Calculated properties

Formula & Space group & System & lab value & Theory & Calculated band gap [eV] \\
\hline
Mg1 Sb2 & No. 33 & - & - & PBEsol & 0.91 \\
Al1 In1 N2 & No. 31 & [010] axis strained uniaxially by +1.6% & Al0.5In0.5N (alloy, wurtzite, P63mc): optical gap 2.56 eV (film, sputtered on sapphire, degenerate n-type 10^20-10^21 cm-3, Burstein-Moss shifted) & DD-r2SCANH & 2.43 \\